When a surface Ru atom (bonded to 9 Ru, and to 2 C of the adsorbate; 0.2 Å above the adsorbate-free surface's top heavy atom) beside intact adsorbed tricarbonyl(1,3-cyclohexadiene)ruthenium on bare Ru(0001) (coverage 0.99 per nm²) is calculated with PBEsol ΔSCF on r2SCAN+rVV10 geometries (remark: its lab check passed, but had no case like this; at best metastable, as a reacted form is lower), the core-level Ru 3d5/2 binding energy (from the Fermi level, calibrated to one measured line) is 279.78 eV and the core-level Ru 3d5/2 binding-energy shift (relative to the substrate's own line) is -0.21 eV.